First-principles data

Calculations on Fe on Y's site in cubic Y2O3 [Ia-3] (charge +1, spin 2, on the Y site with 6 O at a mean 2.28 Å, about Ci symmetry) with HSE06 yield a net spin on all the Fe atoms of 3.76 electrons, a net spin on all the O atoms of 0.21 electrons and a net spin on all the Y atoms of 0.02 electrons.
Calculations on Fe on Ga's site next to Mg on Ga's site in wurtzite GaN [P63mc] (charge 0, spin 2, about Cs symmetry) with HSE06 yield a net spin on all the Fe atoms of 3.75 electrons, a net spin on all the Ga atoms of 0.13 electrons, a net spin on all the Mg atoms of 0.00 electrons and a net spin on all the N atoms of 0.13 electrons.
Calculations on Fe_Ga–Zr_Ga in monoclinic Ga2O3 (net charge +1, electron spin 5/2, host Ga sites with 6 bonds to O averaging 2.00 Å and 6 averaging 2.00 Å, symmetry close to C1) with PBEsol on HSE06 geometries yield a net spin on all the Fe atoms of 4.05 electrons, a net spin on all the Ga atoms of 0.06 electrons, a net spin on all the O atoms of 0.89 electrons and a net spin on all the Zr atoms of 0.01 electrons.